A thin (010)-oriented layer of Mn1 Nb1 (approximately 11 Å thick, {110} in cubic notation, with iron replacing the outermost manganese) was studied in RPBE, where its calculated bandgap energy equals 0.00 eV.

monoclinic Al1 Ga2 O12 P3 (space group C2, no. 5) was studied in HSE06@PBE, where its calculated bandgap energy equals 6.55 eV.

tetragonal tellurium (space group P4/mmm, no. 123) was studied in LDA, where its calculated bandgap energy equals 0.00 eV. As measured, Te (trigonal) has a band gap of 0.33 eV (10 K, direct, polarization parallel to c, interband magnetoabsorption).

ZrTi3O8 (space group P1) was studied in revTPSS (remark: doubtful: the cells may differ in a second way, such as a distortion that only some of them made, so their differences needn't come from the stated change), where its calculated bandgap energy equals 2.45 eV.

Within HSE06@PBE, monoclinic Nb3 O10 Sb1 (space group Cm, no. 8) is found to have a calculated bandgap energy of 4.25 eV.

Within PW91, the (110) surface of CoFe3 (space group P4/mmm) (4.0 Å film) is found to have a calculated bandgap energy of 0.00 eV.

Within PW91, monoclinic hafnium(IV) oxide is found to have a calculated bandgap energy of 3.99 eV. Measurements on HfO2 (P21/c) find a band gap of 5.7 eV (monoclinic).

Within GW (G0W0 from PBE), orthorhombic O6 Pb1 Sn1 Ti1 Zr1 (space group Pmm2, no. 25) is found to have a calculated bandgap energy of 2.79 eV.